First-principles data

[HSE06-D3(BJ)//r2SCAN+rVV10] hydrogen-terminated Si(001)-2×1 surface, neutral Te atom on Si's site, 2.36 nm² surface cell (remark: r2SCAN+rVV10 missed its lab check; its electronic state is in doubt): segregation energy from layer 9 to layer 4 (beneath a dimer row), negative if favorable = 0.18 eV, segregation energy from the ninth atomic layer to the top atomic layer, with that site's H gone to the gas as ½ H2 (negative if favourable) = -1.52 eV